DFT results

Formula; Functional; Remark; Result
amorphous Hf39Al33Y28 oxide; r2SCAN with HSE06's shift; a learned potential made the glass; "computed E_Tauc 5.68 eV; index of refraction (n) for 633 nm light 1.942"
amorphous Te57As22Si21; r2SCAN with HSE06's shift; "a learned potential made the glass; this method failed a lab check: Tauc gap, between like materials"; computed E_Tauc 0.991 eV
amorphous SiO2-GeO2-P2O5 (molar ratio 65.6:31.8:2.6); r2SCAN with HSE06's shift; a learned potential made the glass; "computed E_Tauc 5.78 eV; index of refraction (n) for 633 nm light 1.527"
amorphous Al2O3-Na2O (molar ratio 74:26); r2SCAN with HSE06's shift; a learned potential made the glass; "computed E_Tauc 5.17 eV; index of refraction (n) for 633 nm light 1.596"